{"formula": "gas-phase reaction LaCp3(NCMe) → LaCp3 + MeCN", "case": "NCMe: acetonitrile", "xc": "CCSD(T)//PBE0-D3(BJ)", "remark": "not checked against measurements", "DH_298 (bond dissociation enthalpy) [kJ/mol]": 67.5}
{"formula": "the gas-phase reaction MoO2(OH)2 → MoO2(OH) + OH", "xc": "CCSD(T)//PBE0-D3(BJ)", "remark": "not checked against measurements", "DH_298 (bond dissociation enthalpy) [kJ/mol]": 445.4}
{"formula": "the gas-phase reaction Al(SMe)3 → Al(SMe)2 + SMe", "xc": "CCSD(T)//PBE0-D3(BJ)", "remark": "not checked against measurements", "DH_298 (bond dissociation enthalpy) [kJ/mol]": 367.3}
{"formula": "gas-phase reaction Li(hfac) → Li + hfac", "case": "hfac: hexafluoroacetylacetonato", "xc": "ωB97M-V//PBE0-D3(BJ)", "remark": "not checked against measurements", "DH_298 (bond dissociation enthalpy) [kJ/mol]": 534.3, "reaction Gibbs energy, Δ_rG, at T = 298 K and p = 1 bar [kJ/mol]": 491, "reaction Gibbs energy, Δ_rG, at T = 500 K and p = 1 bar [kJ/mol]": 462, "reaction Gibbs energy, Δ_rG, at T = 700 K and p = 1 bar [kJ/mol]": 433}
{"formula": "gas-phase reaction Hf(GeH3)(NMe2)3 → Hf(NMe2)3 + GeH3", "xc": "ωB97M(2)//PBE0-D3(BJ)", "remark": "not checked against measurements", "DH_298 (bond dissociation enthalpy) [kJ/mol]": 307.9}
{"formula": "gas-phase reaction Rh(allyl)(chd) → Rh(allyl) + chd", "case": "chd: 1,3-cyclohexadiene", "xc": "PBE0-D3(BJ)", "remark": "not checked against measurements", "DH_298 (bond dissociation enthalpy) [kJ/mol]": 242.8, "entropy of reaction, ΔS_rxn (T = 298 K, P = 1 bar) [J/(mol K)]": 187}
{"formula": "gas-phase reaction BiCl3 → BiCl2 + Cl", "xc": "ωB97M(2)//PBE0-D3(BJ)", "remark": "not checked against measurements", "DH_298 (bond dissociation enthalpy) [kJ/mol]": 296.7}
{"formula": "the gas-phase reaction LaCl3(NMe3) → LaCl3 + NMe3", "xc": "r²SCAN-D4//PBE0-D3(BJ)", "remark": "not checked against measurements", "DH_298 (bond dissociation enthalpy) [kJ/mol]": 132.9}
{"formula": "gas-phase reaction Nb(NtBu)H3 → Nb(NtBu)H2 + H", "xc": "ωB97M(2)//PBE0-D3(BJ)", "remark": "not checked against measurements", "DH_298 (bond dissociation enthalpy) [kJ/mol]": 301.5}
{"formula": "the gas-phase reaction MgCp(SiH3) → MgCp + SiH3", "xc": "ωB97M-V//PBE0-D3(BJ)", "remark": "not checked against measurements", "DH_298 (bond dissociation enthalpy) [kJ/mol]": 268.3, "reaction Gibbs energy, Δ_rG, at T = 298 K and p = 1 bar [kJ/mol]": 223, "reaction Gibbs energy, Δ_rG, at T = 500 K and p = 1 bar [kJ/mol]": 190, "reaction Gibbs energy, Δ_rG, at T = 700 K and p = 1 bar [kJ/mol]": 157}
{"formula": "gas-phase reaction ZrCl3(NH2) → ZrCl2(NH2) + Cl", "xc": "ωB97M(2)//PBE0-D3(BJ)", "remark": "not checked against measurements", "DH_298 (bond dissociation enthalpy) [kJ/mol]": 479.1}
{"formula": "gas-phase reaction GeH2(SMe2) → GeH2 + Me2S", "xc": "ωB97M(2)//PBE0-D3(BJ)", "remark": "not checked against measurements", "DH_298 (bond dissociation enthalpy) [kJ/mol]": 97.8}
{"formula": "the gas-phase reaction SeMe(NHMe) → SeMe + NHMe", "xc": "ωB97M-V//PBE0-D3(BJ)", "remark": "not checked against measurements", "DH_298 (bond dissociation enthalpy) [kJ/mol]": 215.8, "reaction Gibbs energy, Δ_rG, at T = 298 K and p = 1 bar [kJ/mol]": 167, "reaction Gibbs energy, Δ_rG, at T = 500 K and p = 1 bar [kJ/mol]": 134, "reaction Gibbs energy, Δ_rG, at T = 700 K and p = 1 bar [kJ/mol]": 102}
{"formula": "gas-phase reaction CrBr → Cr + Br", "xc": "PBE0-D3(BJ)", "DH_298 (bond dissociation enthalpy) [kJ/mol]": 312.5, "entropy of reaction, ΔS_rxn (T = 298 K, P = 1 bar) [J/(mol K)]": 87}
{"formula": "gas-phase reaction GeCl4(SMe2) → GeCl4 + Me2S", "xc": "CCSD(T)//PBE0-D3(BJ)", "remark": "not checked against measurements; a ligand is only loosely held", "DH_298 (bond dissociation enthalpy) [kJ/mol]": 12.3}
{"formula": "the gas-phase reaction ZrMe2 → ZrMe + Me", "xc": "ωB97M-V//PBE0-D3(BJ)", "remark": "not checked against measurements; spin-contaminated; a ground state's spin is unsure", "DH_298 (bond dissociation enthalpy) [kJ/mol]": 291.4, "reaction Gibbs energy, Δ_rG, at T = 298 K and p = 1 bar [kJ/mol]": 251, "reaction Gibbs energy, Δ_rG, at T = 500 K and p = 1 bar [kJ/mol]": 223, "reaction Gibbs energy, Δ_rG, at T = 700 K and p = 1 bar [kJ/mol]": 195}
{"formula": "gas-phase reaction Pb(OiPr)2 → Pb(OiPr) + OiPr", "xc": "ωB97M-V//PBE0-D3(BJ)", "remark": "not checked against measurements", "DH_298 (bond dissociation enthalpy) [kJ/mol]": 275.1, "reaction Gibbs energy, Δ_rG, at T = 298 K and p = 1 bar [kJ/mol]": 222, "reaction Gibbs energy, Δ_rG, at T = 500 K and p = 1 bar [kJ/mol]": 182, "reaction Gibbs energy, Δ_rG, at T = 700 K and p = 1 bar [kJ/mol]": 142}
{"formula": "gas-phase reaction Si(CF3)Cl3 → Si(CF3)Cl2 + Cl", "xc": "PBE0-D3(BJ)", "DH_298 (bond dissociation enthalpy) [kJ/mol]": 449.7, "entropy of reaction, ΔS_rxn (T = 298 K, P = 1 bar) [J/(mol K)]": 151}
{"formula": "gas-phase reaction TiCp2Me2 → TiCp2Me + Me", "xc": "CCSD(T)//PBE0-D3(BJ)", "DH_298 (bond dissociation enthalpy) [kJ/mol]": 190.2}
{"formula": "gas-phase reaction Bi(NHMe)3 → Bi(NHMe)2 + NHMe", "xc": "ωB97M-V//PBE0-D3(BJ)", "remark": "not checked against measurements", "DH_298 (bond dissociation enthalpy) [kJ/mol]": 211.8, "reaction Gibbs energy, Δ_rG, at T = 298 K and p = 1 bar [kJ/mol]": 158, "reaction Gibbs energy, Δ_rG, at T = 500 K and p = 1 bar [kJ/mol]": 121, "reaction Gibbs energy, Δ_rG, at T = 700 K and p = 1 bar [kJ/mol]": 84}
{"formula": "gas-phase reaction V(O)Et3 → V(O)Et2 + Et", "xc": "r²SCAN-D4//PBE0-D3(BJ)", "DH_298 (bond dissociation enthalpy) [kJ/mol]": 200.4}
{"formula": "gas-phase reaction SiMe → Si + Me", "xc": "PBE0-D3(BJ)", "DH_298 (bond dissociation enthalpy) [kJ/mol]": 293.5, "entropy of reaction, ΔS_rxn (T = 298 K, P = 1 bar) [J/(mol K)]": 115}
{"formula": "the gas-phase reaction TaF3 → TaF2 + F", "xc": "r²SCAN-D4//PBE0-D3(BJ)", "remark": "a ground state's spin is unsure", "DH_298 (bond dissociation enthalpy) [kJ/mol]": 618.6}
{"formula": "the gas-phase reaction CoMe(CO)4 → CoMe(CO)3 + CO", "xc": "PBE0-D3(BJ)", "remark": "this method missed its lab check; a ground state's spin is unsure", "DH_298 (bond dissociation enthalpy) [kJ/mol]": 125.7, "entropy of reaction, ΔS_rxn (T = 298 K, P = 1 bar) [J/(mol K)]": 175}
{"formula": "gas-phase reaction TaF4(OiPr) → TaF3(OiPr) + F", "xc": "ωB97M-V//PBE0-D3(BJ)", "DH_298 (bond dissociation enthalpy) [kJ/mol]": 581.2, "reaction Gibbs energy, Δ_rG, at T = 298 K and p = 1 bar [kJ/mol]": 540, "reaction Gibbs energy, Δ_rG, at T = 500 K and p = 1 bar [kJ/mol]": 511, "reaction Gibbs energy, Δ_rG, at T = 700 K and p = 1 bar [kJ/mol]": 482}
{"formula": "gas-phase reaction Pt(CO)3(CNMe) → Pt(CO)3 + CNMe", "case": "CNMe: methyl isocyanide", "xc": "ωB97M(2)//PBE0-D3(BJ)", "remark": "not checked against measurements", "DH_298 (bond dissociation enthalpy) [kJ/mol]": 79.6}
{"formula": "gas-phase reaction ReBr(CO)5 → ReBr(CO)4 + CO", "xc": "CCSD(T)//PBE0-D3(BJ)", "remark": "not checked against measurements", "DH_298 (bond dissociation enthalpy) [kJ/mol]": 124.5}
{"formula": "gas-phase reaction WI → W + I", "xc": "r²SCAN-D4//PBE0-D3(BJ)", "remark": "a ground state's spin is unsure", "DH_298 (bond dissociation enthalpy) [kJ/mol]": 275.3}
{"formula": "gas-phase reaction MgCp(OSiMe3) → MgCp + OSiMe3", "xc": "ωB97M-V//PBE0-D3(BJ)", "remark": "not checked against measurements", "DH_298 (bond dissociation enthalpy) [kJ/mol]": 488.9, "reaction Gibbs energy, Δ_rG, at T = 298 K and p = 1 bar [kJ/mol]": 436, "reaction Gibbs energy, Δ_rG, at T = 500 K and p = 1 bar [kJ/mol]": 397, "reaction Gibbs energy, Δ_rG, at T = 700 K and p = 1 bar [kJ/mol]": 358}
{"formula": "the gas-phase reaction V(NEtMe)4 → V(NEtMe)3 + NEtMe", "xc": "r²SCAN-D4//PBE0-D3(BJ)", "remark": "not checked against measurements", "DH_298 (bond dissociation enthalpy) [kJ/mol]": 284.0}
{"formula": "gas-phase reaction SnH2Cl2 → SnH2Cl + Cl", "xc": "PBE0-D3(BJ)", "DH_298 (bond dissociation enthalpy) [kJ/mol]": 377.0, "entropy of reaction, ΔS_rxn (T = 298 K, P = 1 bar) [J/(mol K)]": 138}
{"formula": "gas-phase reaction AlBr3(OMe2) → AlBr3 + Me2O", "xc": "CCSD(T)//PBE0-D3(BJ)", "DH_298 (bond dissociation enthalpy) [kJ/mol]": 134.5}